Simulation summary

Q: What does B2GP-PLYP-D3(BJ)//ωB97X-D3(BJ) give for the gas-phase reaction e + InClBr → InCl + Br⁺ + 2e (remark: not checked against measurements)?
A: The thermodynamic threshold (T = 0 K) is 13.00 eV.

Task: estimate the r2SCAN+rVV10 result for Er-substituted GaN in the layered hexagonal phase, kept flat, with Er at 41.7% cation-site occupancy (fully relaxed, single Ga28Er20N48 SQS) (remark: not checked against measurements).
Answer: a 3.601 Å and c-axis lattice constant 4.752 Å

Task: estimate the transition-state theory on rev-vdW-DF2//r2SCAN+rVV10 result for bis(acetylacetonato)dioxomolybdenum adsorbed on a full inhibitor layer of acetylacetone (enol) (bound by Hacac → C5H7O2* + ½ H2; 3.3 per nm²), less one molecule per cell, on clean Mo(110) surface (in-plane cell area 1.54 nm², pressure of the gas 10 Pa) (remark: not checked against measurements; the inhibitors move aside, over an unknown barrier; with estimated vibrations).
Answer: log10(equilibrium coverage) of the molecularly adsorbed species at 250 °C, as a fraction of sites and with reactions neglected 0.0

Task: estimate the ωB97X-D3(BJ) result for gaseous ScO(OH)⁻ (doublet, anion of: hydroxooxoscandium).
Answer: shortest central atom–ligand distance d(Sc–O) 1.716 Å, largest Sc–O separation between centre and ligand 1.984 Å and angle O-Sc-O 118 deg

Task: estimate the transition-state theory on r2SCAN+rVV10 (no better than guessing on published processes) result for the initial uptake of bis(ethylcyclopentadienyl)ruthenium with no inhibitor on Ru(0001), with a full layer of H in fcc hollows versus methylated amorphous SiO2 (a model of SiOCH), with 2.8 Si-CH3 and 1.4 OH per nm² (precursor gas at 10 Pa) (remark: this method missed its lab check on sticking probabilities; first steps on ideal surfaces, not a film's selectivity; one patch of a glass that a learned potential made; the slab may have a lower form; this approach missed its lab check on selectivity; uptake on H-covered Ru may be too high; uptake on SiOCH may be too high).
Answer: log10 of the uptake rate on H-covered Ru over that on SiOCH (250 °C) 6.9 and log10 of the uptake rate on H-covered Ru over that on SiOCH (350 °C) 5.0

Task: estimate the HSE06 hybrid DFT result for C_O in monoclinic gallia (charge +3, spin 1/2, on the O site with 3 Ga at a mean 1.91 Å, about C1 symmetry, nucleus: O with 1 C at 1.37 Å and 2 Ga at 1.94 to 2.20 Å, 1.37 Å from the atom with the most spin) (remark: this charge is never the stable one).
Answer: net p-electron spin within the atom's projector augmented-wave sphere 0.054 electrons

Q: What does r2SCAN+rVV10 give for Al(NMe2)3 adsorbed on Ir(111), with a quarter layer of O in fcc hollows (2×2) (molecularly adsorbed at 0.98 per nm²)?
A: The surface preparation energy (distortion to the adsorption geometry) is 0.29 eV, the molecular deformation energy on adsorption is 1.67 eV, the adsorbate-surface interaction energy relative to the deformed fragments is -5.48 eV and the ΔE_c,nl on adsorption (nonlocal dispersion term) is -1.10 eV.

Task: estimate the r2SCAN+rVV10 result for monoclinic (P21/c) ZrO2 with Ga on 6.25% of the cation sites and V on 6.25% of the cation sites (stress-free, one quasi-random Zr28Ga2V2O64 cell) (remark: not checked against measurements).
Answer: tr(ε_∞)/3 5.02

Task: estimate the r2SCAN-D4//PBE0-D3(BJ) result for the gas-phase reaction SiCl2(AsH3) → SiCl2 + AsH3 (remark: not checked against measurements).
Answer: bond dissociation enthalpy (BDE) at 298 K 26.9 kJ mol⁻¹

Q: What does r2SCAN with HSE06 band edges give for Cl_i in cubic scandium(III) oxide (each chemical potential set to the energy per atom of the pure element) (remark: a lower state may be missing; not checked against measurements)?
A: The formation energy with the Fermi level at midgap is 3.14 eV and the stable charge state q at midgap E_F is -1 e.

Task: estimate the r2SCAN+rVV10 result for an O atom (in a molecule with no bond to the surface; bonded to H and C; accepting an H bond from O, donating an H bond to O) of intact adsorbed MeOH on α-cristobalite SiO2(101) with 2.4 OSiMe3 and 2.4 OH per nm² (coverage 0.61 per nm²) (remark: one of several forms of this termination).
Answer: r(O-H) 0.97 Å, r(O-C) 1.43 Å, r(H···A) as hydrogen-bond acceptor from O–H 1.71 Å, H-bond distance between its own H and the accepting O atom 2.03 Å and vertical offset Δz from the highest non-H atom of the pre-adsorption surface -1.9 Å

Q: What does RPBE on rev-vdW-DF2 geometries give for Ta single atom + V_S(top) in free-standing 1H-NbS2 monolayer (remark: not checked against measurements)?
A: The barrier to cross the sheet from its most stable binding site is 1.74 eV.